Simulation summary

ωB97X-D3(BJ) gives gaseous AlH3(thf)⁺ (doublet, cation of: trihydrido(tetrahydrofuran)aluminium) a highest Hirshfeld spin population on one lone H on the central Al of 0.34 and a Hirshfeld spin population on the tetrahydrofuran ligand of 0.02.